- Ga5MnTi2 (P4/mmm): PBEsol total magnetic moment per atom 0.00 μ_B/atom
- Ga3P4 (P1): r2SCAN+rVV10 total magnetic moment per atom 0.00 μ_B/atom
- FeHf2P (P21/m): r2SCAN total magnetic moment per atom 0.00 μ_B/atom
- Cr2Cu3F17 (P-1): r2SCAN+U+rVV10 total magnetic moment per atom 0.00 μ_B/atom
- MoGaSbSe5 (P-1): r2SCAN+rVV10 total magnetic moment per atom 0.00 μ_B/atom
- AgSiTe2 (P43212): r2SCAN+rVV10 total magnetic moment per atom 0.00 μ_B/atom
- SrGe2Si2O7 (R-3): r2SCAN total magnetic moment per atom 0.00 μ_B/atom
- ZnMg2P2 (P3m1): r2SCAN total magnetic moment per atom 0.00 μ_B/atom